Task: estimate the r2SCAN+rVV10//rev-vdW-DF2 result for the cleavage of HCHO* into HCO* and H* on the (111) face of iridium predosed with 2.5 Me-amd per square nanometre (1.61 nm² cell, Me-amd: N,N'-dimethylacetamidinate) (remark: the same calculation in rev-vdW-DF2 missed its lab check on clean surfaces' barriers; any barrier to entering the layer is left out).
Answer: apparent activation energy relative to the gas-phase reactant -1.22 eV